r2SCAN+rVV10 gives P(010) (Cmce) on BeSiN2(010) (Pna21) a work of separation W_sep of 0.41 J/m², a d_min (film–substrate) of 2.57 angstrom and a dipole-induced potential shift at the interface of -0.75 eV.